Computed values

Task: estimate the r2SCAN result for Ni₃InTe₂ (I4/mmm).
Answer: bare conduction-electron plasma energy E_p 4.31 eV, smallest principal Drude plasma energy ħω_p 3.08 eV, lowest bulk plasmon energy 15.77 eV, opaque-surface solar absorptance α_sol 42 %, VLT (10 nm film) 25 % and hyperbolic bandwidth 0.00 eV

Task: estimate the r2SCAN result for Sc4RhPd2 (Cmmm).
Answer: bare conduction-electron plasma energy E_p 4.07 eV, smallest principal Drude plasma energy ħω_p 2.94 eV, lowest bulk plasmon energy 10.96 eV, −ε′/ε″ (633 nm) 0.47, opaque-surface solar absorptance α_sol 43 % and VLT (10 nm film) 42 %

Task: estimate the r2SCAN result for LaCuZn₃ (P6₃/mmc).
Answer: bare conduction-electron plasma energy E_p 3.99 eV, smallest principal Drude plasma energy ħω_p 3.67 eV, lowest bulk plasmon energy 12.83 eV, −ε′/ε″ (633 nm) 0.44, opaque-surface solar absorptance α_sol 36 % and VLT (10 nm film) 25 %

Task: estimate the r2SCAN result for YPd₂Bi (Pmmn).
Answer: bare conduction-electron plasma energy E_p 2.30 eV, smallest principal Drude plasma energy ħω_p 2.02 eV, lowest bulk plasmon energy 11.99 eV, −ε′/ε″ (633 nm) 0.24, opaque-surface solar absorptance α_sol 46 % and VLT (10 nm film) 32 %